Compound & System & Functional & Remark & Activation barrier from the adsorbed reactant [eV] & Reverse activation barrier from the separately adsorbed products [eV] \\
\hline
reaction HI* → H* + I* on Ru(0001) precovered with 1.9 (MeCp) per nm² & lateral cell area: 1.59 nm² & r2SCAN+rVV10//rev-vdW-DF2 & the same calculation in rev-vdW-DF2 missed its lab check on clean surfaces' barriers & 0.23 & 2.88 \\